Simulation summary

At the r2SCAN+rVV10 level, the reaction MoOCl3* + H2 → MoHOCl2* + HCl on amorphous HfO2 slab (OH density 6.7 nm⁻²) after MoOCl4 → MoOCl3(ads) + Cl(ads) (1.19 nm² of surface per supercell) (remark: not checked against measurements; one patch of a glass that a learned potential made; other bonds change too; the precursor's own reaction is doubtful; the reference surface relaxed to a lower form) shows a reaction energy (from the separated reactants to the adsorbed products) of 0.62 eV, a reaction energy (from the separated reactants to the separated products) of 0.99 eV and a desorption energy of the gaseous product of 0.37 eV.

At the RPBE//rev-vdW-DF2 level, the loss of one H atom from adsorbed BH2Br to the Mo(321) surface, leaving BHBr* and H* (remark: not checked against measurements) shows a reaction energy (each species adsorbed separately) of 0.00 eV.